Computed values

HSE06+D3 predicts that SnBiSe3 [R-3] (-0.8% biaxial strain in the (0001) plane) has a calculated smallest direct gap of 0.706 eV, an energy relative to the unstrained cell of 0.988 meV/atom and a mean in-plane stress, positive in tension of -0.661 GPa. rVV10 predicts that Ni3Fe [I4/mmm] has a calculated band gap of 0.00 eV. SG4 gives phosphorus(III) fluoride [Ama2] (under an applied pressure of 8 GPa) (remark: doubtful) a hole mass (harmonic mean over directions) of 5.396 m_e. SOGGA gives Zr2V2SSe7 [P3m1] (remark: doubtful: it includes the strain energy of another functional's geometry) a formation energy of -0.89 eV/atom. rev-vdW-DF2 gives ZrPd [P4/nmm] a volume of 18.5 Å³/atom. r2SCAN+rVV10 predicts that Ti8Fe6IrPt [I4/mmm] has a calculated band gap of 0.00 eV. GGA-PBEsol gives DyHO2 [P21/m] (fixed SmHO2 cell) a mean distance to the nearest neighbour of 1.634 Å and a mean distance from the Dy site to its 7 nearest neighbours of 2.372 Å. HSE gives IrRhSi2 [P21/m] a calculated band gap of 0.00 eV.